{"compound": "hydroxylated monoclinic HfO2(001), with 7.6 bridging OH per nm²", "system": "ordered monolayer of the silanetriol C10H7F17O3Si (O-H* + R-Si(OH)3 → O-Si(OH)2R* + H2O, R = 1H,1H,2H,2H-perfluorodecyl)", "method": "r²SCAN+rVV10 on rev-vdW-DF2 geometries", "remark": "this kind of calculation missed its lab check; the silanes aren't cross-linked", "packing density with the lowest energy per molecule (out of 2.53 and 3.79) [molecules/nm²]": 3.79}
{"compound": "adsorbate-free Pt(111) surface", "system": "ordered monolayer of the amine C8H19N (R-NH2 → RNH2*, R = octyl)", "method": "rev-vdW-DF2", "remark": "this kind of calculation missed its lab check", "packing density with the lowest energy per molecule (out of 3.75, 4.28 and 5) [molecules/nm²]": 3.75}
{"compound": "clean GaN(10-10)", "system": "ordered monolayer of the carboxylic acid C9H18O2 (R-COOH → RCOO* + H*, R = octyl, H* on a surface anion)", "method": "optB88-vdW on rev-vdW-DF2 geometries", "remark": "this kind of calculation missed its lab check", "packing density with the lowest energy per molecule (out of 2.43, 3.04 and 4.06) [molecules/nm²]": 3.04}